Simulation summary

Within HSE06, C14 Be₂Cr is found to have a computed smallest valence-to-conduction band separation at the same k-point of 1.25 eV. Within r2SCAN, monoclinic CoNi₈Rh₄ (C2/m, monoclinic) is found to have a PDOS(EF) of cobalt 3d orbitals per eV per atom of Co of 0.84, a PDOS(EF) of nickel 3d orbitals per eV per atom of Ni of 0.89 and a PDOS(EF) of rhodium 4d orbitals per eV per atom of Rh of 0.79.